DFT results

formula; symmetry; system; theory; result
tetragonal Zr3Sc3Ru2Pd4; I4/mmm, tetragonal; -1.6% biaxial strain in the (110) plane; DFT (PBEsol); V/N 17.0 Å3/atom
MgZn4O5; R-3m; -; r2SCAN meta-GGA; electron effective mass 0.25 m_e